A Mn interstitial (Mn_i) in wurtzite CdSe (P63mc) was studied in DD-RSH-CAM (remark: this charge state isn't settled), where its r_min(Mn–Se), charge state q = +2 equals 2.75 Å.